First-principles data

chalcopyrite AgGaTe2, temperature: 300 / Boltzmann equation in r2SCAN / direction-averaged lattice contribution to the thermal conductivity at 300 K from Boltzmann transport theory at the r2SCAN level 1.73 W/(m K) / worst-direction phonon thermal conductivity k_ph at 300 K (Boltzmann transport, r2SCAN) 1.73 W/(m K) / κ_L,max/κ_L,min at 300 K (r2SCAN, BTE) 1.00 / r2SCAN Boltzmann-equation mean phonon linewidth relative to frequency at 300 K 3.09 % / ratio of coherence conductivity κ_c to total lattice thermal conductivity κ_L at 300 K (BTE with the r2SCAN functional) 4.90 %; vs experiment: thermal conductivity = 1 W/(m K) (chalcopyrite, 300 K)
ScAsTe (Pnma), temperature: 300 / Boltzmann equation in r2SCAN / direction-averaged lattice contribution to the thermal conductivity at 300 K from Boltzmann transport theory at the r2SCAN level 4.49 W/(m K) / worst-direction phonon thermal conductivity k_ph at 300 K (Boltzmann transport, r2SCAN) 3.38 W/(m K) / κ_L,max/κ_L,min at 300 K (r2SCAN, BTE) 1.70 / r2SCAN Boltzmann-equation mean phonon linewidth relative to frequency at 300 K 1.08 % / ratio of coherence conductivity κ_c to total lattice thermal conductivity κ_L at 300 K (BTE with the r2SCAN functional) 3.61 %
ZnHfF6 (Fm-3m), temperature: 300 / Boltzmann equation in r2SCAN (remark: relaxed again into space group R-3, with a volume 12% smaller than its try's) / direction-averaged lattice contribution to the thermal conductivity at 300 K from Boltzmann transport theory at the r2SCAN level 3.14 W/(m K) / worst-direction phonon thermal conductivity k_ph at 300 K (Boltzmann transport, r2SCAN) 2.84 W/(m K) / κ_L,max/κ_L,min at 300 K (r2SCAN, BTE) 1.32 / r2SCAN Boltzmann-equation mean phonon linewidth relative to frequency at 300 K 4.49 % / ratio of coherence conductivity κ_c to total lattice thermal conductivity κ_L at 300 K (BTE with the r2SCAN functional) 12.43 %
L12 DyAl3, temperature: 300 / Boltzmann equation in r2SCAN (remark: without scattering by electrons; metallic, and in good metals electrons carry most of the heat; the lattice part leaves out scattering by electrons, so may be too high) / direction-averaged lattice contribution to the thermal conductivity at 300 K from Boltzmann transport theory at the r2SCAN level 12.02 W/(m K) / worst-direction phonon thermal conductivity k_ph at 300 K (Boltzmann transport, r2SCAN) 12.02 W/(m K) / κ_L,max/κ_L,min at 300 K (r2SCAN, BTE) 1.00
half-Heusler YPtBi, temperature: 300 / Boltzmann equation in r2SCAN+rVV10 (remark: without scattering by electrons; metallic, and in good metals electrons carry most of the heat; the lattice part leaves out scattering by electrons, so may be too high) / direction-averaged lattice contribution to the thermal conductivity at 300 K from Boltzmann transport theory at the r2SCAN level 7.18 W/(m K) / worst-direction phonon thermal conductivity k_ph at 300 K (Boltzmann transport, r2SCAN) 7.18 W/(m K) / κ_L,max/κ_L,min at 300 K (r2SCAN, BTE) 1.00
Er2AlTe (Cmcm), temperature: 300 / Boltzmann equation in r2SCAN (remark: without scattering by electrons; metallic, and in good metals electrons carry most of the heat; the lattice part leaves out scattering by electrons, so may be too high) / direction-averaged lattice contribution to the thermal conductivity at 300 K from Boltzmann transport theory at the r2SCAN level 6.92 W/(m K) / worst-direction phonon thermal conductivity k_ph at 300 K (Boltzmann transport, r2SCAN) 3.81 W/(m K) / κ_L,max/κ_L,min at 300 K (r2SCAN, BTE) 2.26
rhombohedral BiAlO3 (R3c), temperature: 300 / Boltzmann equation in r2SCAN / direction-averaged lattice contribution to the thermal conductivity at 300 K from Boltzmann transport theory at the r2SCAN level 4.82 W/(m K) / worst-direction phonon thermal conductivity k_ph at 300 K (Boltzmann transport, r2SCAN) 4.67 W/(m K) / κ_L,max/κ_L,min at 300 K (r2SCAN, BTE) 1.10 / r2SCAN Boltzmann-equation mean phonon linewidth relative to frequency at 300 K 3.68 % / ratio of coherence conductivity κ_c to total lattice thermal conductivity κ_L at 300 K (BTE with the r2SCAN functional) 11.96 %
CuIn2AsTe2 (I-4m2), temperature: 300 / Boltzmann equation in r2SCAN (remark: without scattering by electrons) / direction-averaged lattice contribution to the thermal conductivity at 300 K from Boltzmann transport theory at the r2SCAN level 8.75 W/(m K) / worst-direction phonon thermal conductivity k_ph at 300 K (Boltzmann transport, r2SCAN) 6.75 W/(m K) / κ_L,max/κ_L,min at 300 K (r2SCAN, BTE) 1.44